SiFI₃ adsorbed on Si-terminated TiSi₂(111) (Strukturbericht C54) was studied in rev-vdW-DF2, where its zero-point energy change on adsorption equals 0.01 eV, its net Bader charge on the adsorbate equals -0.04 e, its work function change on adsorption (one adsorbate per 1.36 nm²) equals -0.09 eV and its highest harmonic wavenumber of the adsorbate equals 849 cm-1. the CH$_3$OH* + Cl* → CH$_3$O* + HCl* step on the (0001) surface of Ru was studied in harmonic transition-state theory on optB88-vdW//rev-vdW-DF2 (remark: the same calculation in rev-vdW-DF2 missed its lab check on barriers; only an estimate, as no saddle converged), where its log10 of the forward rate constant in s⁻¹ (200 °C, per site at unit coverages) equals -0.2, its log10 of the forward rate constant in s⁻¹ (300 °C, per site at unit coverages) equals 2.2, its log10 of the forward rate constant in s⁻¹ (400 °C, per site at unit coverages) equals 3.9 and its log10 of the backward rate constant in s⁻¹ (300 °C, per site at unit coverages) equals 11.6.